DFT results

## H2O adsorbed on Mo(110) in the presence of 1.7 preadsorbed ethylbenzene molecules per nm², 1.75 nm² cell, PhEt: ethylbenzene
rev-vdW-DF2 results
remark: this method missed its lab check on clean surfaces; the search may have missed a lower arrangement of the layer; the clean surface's cell may differ in width
change in adsorption energy from the clean surface (positive if weaker): 0.12 eV